C: diamond with 1 Si added and 2 C removed, structure 154912 / DFT (r2SCAN) / energy from the start: -4.58 eV
Si: the Si(001) surface with 1 C, 2 F and 1 H added, and 1 Si removed, structure 63ebfa / DFT (r2SCAN) / energy from the start: -8.18 eV
HfO2: polar orthorhombic HfO2 with 1 Al added, and 1 Hf and 2 O removed, in charge state +1, structure abaa55 / PBEsol / energy from the start: -0.29 eV
Al2O3: the α-Al2O3(0001) surface with 2 F and 2 H added, structure 4f9a94 / DFT (r2SCAN) / energy from the start: -0.46 eV
GaN: GaN with 1 Mg and 1 Zn added, and 2 Ga and 1 N removed, structure 791cac / DFT (r2SCAN) / energy from the start: -1.00 eV
SiO2: α-quartz with 2 O removed, structure 0e43fa / DFT (r2SCAN) / energy from the start: 0.02 eV
In2O3: In2O3 with 1 N and 2 Sn added, and 2 In removed, in charge state +1, structure 96e67a / PBEsol / energy from the start: -0.34 eV
SiC: 4H-SiC with 3 H added and 1 Si removed, in charge state +1, structure d26e47 / DFT (r2SCAN) / energy from the start: -10.35 eV
ZrO2: monoclinic ZrO2 with 1 C and 2 Y added, and 2 Zr removed, structure 5e956a / PBEsol / energy from the start: -0.29 eV
Cu: the Cu(100) surface with 1 O and 1 H added, structure 3a71d4 / PBEsol / energy from the start: -0.08 eV
InP: InP with 1 P, 1 Si, 1 Zn and 1 H added, and 2 In removed, structure af2189 / DFT (r2SCAN) / energy from the start: -0.61 eV
WSe2: monolayer WSe2 with 2 O added and 1 Se removed, structure 75abbe / PBEsol / energy from the start: -0.08 eV
GaAs: GaAs with 3 As added, in charge state −1, structure 1abea5 / PBEsol / energy from the start: 0.38 eV
TiN: the TiN(001) surface with 1 O, 1 Si, 2 Ti and 2 H added, and 1 N removed, structure f0c7b1 / PBEsol / energy from the start: -3.07 eV
Ge: germanium with 1 As added and 2 Ge removed, in charge state +1, structure 04aa50 / PBEsol / energy from the start: -0.39 eV